First-principles data

formula, space group, case, functional, work function [eV], experiment
tungsten nitride W3N, No. 167, (10-14) face, r2SCAN, 4.13, -
niobium iridium silicide Nb6IrSi, No. 53, (1 0 0) face, r2SCAN, 3.88, -
Ca-Cu-Ga compound CaCu2Ga, No. 33, (1 1 0) face, r2SCAN, 2.78, -
tantalum niobium oxide TaNb9O, No. 123, (0 0 1) face, r2SCAN, 3.63, -
Si13As9, No. 12, (0 0 1) face, r2SCAN, 5.02, -
Co-Zn-In compound CoZnIn2, No. 136, "(1 1 1) face, non-spin-polarized", r2SCAN, 4.14, -
Sc3Se2S2, No. 12, (3 1 -1) face, r2SCAN, 3.80, -
Sc3GeTe2, No. 71, (1 5 0) face, r²SCAN+rVV10, 3.61, -
technetium silicide Tc5Si3, No. 140, (2 1 1) face, r2SCAN, 4.74, -
Ca3Sc4O8, P4332, (110) surface, r2SCAN, 2.97, -
NiAl9, P4/mmm, "(105) surface, no spin", r2SCAN, 4.21, -
epsilon-TiO, -, (10-11) face, PBEsol, 3.52, TiO (phase not stated): work function 4.7 eV (photoemission spectroscopy)
sodium carbide NaC6, No. 191, (0001) face, r2SCAN, 2.91, -
NdNiGe3, Cmmm, "(131) surface, no spin", r2SCAN, 3.91, -
lanthanum iridium tin germanide La4Ir2Sn3Ge2, No. 12, (2 0 -1) face, r2SCAN, 2.68, -
K2GeH2, No. 2, (0 1 0) face, r2SCAN, 2.14, -